Within DFT-LDA, YZn3Ni2 (Cmmm) is found to have a density of states within about 0.2 eV of the Fermi level of 0.574 states/eV per atom.

PdAuZn (I4mm) was studied in optB88-vdW, where its theoretical band gap equals 0.00 eV.

LiYPdSi (F-43m) was studied in MACE-MPA-0 (machine-learned potential), where its lowest optical phonon at the zone centre (negative if imaginary) equals 124.7 cm⁻¹.

Within DFT (PBEsol), La2YO3 (P-3m1) (+1.2% equibiaxial strain in (0001)) is found to have a volume of 15.6 Å³ per atom.

Within PET-OMat-S (machine-learned potential), SnGe3S2Se2 (R3m) (-1.5% equibiaxial strain in (0001)) is found to have an energy relative to the unstrained cell of 1.845 meV/atom and a mean in-plane stress, positive in tension of -0.804 GPa.

Within HISS+SOC, CaLaZnSbO6 (Cm) is found to have an electron effective mass of 0.44 electron masses.

Au2Cu3 (R-3m) was studied in DFT (r2SCAN), where its formation energy equals 0.05 eV per atom.

Within DFT (r2SCAN), SnPb5Si4Ge2 (Cm) is found to have a density of 6.561 g/cm³, a mean distance to the nearest neighbour of 2.549 Å, a lattice constant a of 7.624 Å, a lattice constant b of 13.08 Å, a lattice constant c of 7.622 Å and a β of the conventional cell of 109.8 °.